Simulation summary

wurtzite gallium nitride, S–vacancy pair moving on the N sublattice, path: the lowest for long-range travel within one plane, charge +2 by r2SCAN (remark: the pair may not be bound; a rival form or path lies close; a doubtful electronic state; not checked against measurements) -> migration barrier at a hydrostatic volume change of -1.5% 4.247 eV, migration barrier at a hydrostatic volume change of +1.5% 4.152 eV, migration barrier at -2% biaxial strain in the (001) plane 4.400 eV, migration barrier at +2% biaxial strain in the (001) plane 3.966 eV, migration barrier at -1% strain under uniaxial stress along [100] in the most favourable orientation 4.157 eV, migration barrier at +1% strain under uniaxial stress along [100] in the most favourable orientation 4.114 eV